Computed values

In atom occupying the N lattice site of a freestanding h-BN single layer by hybrid DFT (HSE06) (remark: a further charge may be stable) → lowest-energy charge state for a mid-gap Fermi level 0.00 e, upper end of the range of stable charges 1 e, minimum stable defect charge q_min -1 e
S on Se's site in free-standing monolayer 2H-WSe2 by rev-vdW-DF2 → lowest-energy charge state for a mid-gap Fermi level 0.00 e
Re_Hf defect in a free-standing 1T-HfS₂ monolayer by rev-vdW-DF2 → lowest-energy charge state for a mid-gap Fermi level 0.00 e
free-standing InSe monolayer with Au at the Se site by rev-vdW-DF2 → lowest-energy charge state for a mid-gap Fermi level 1 e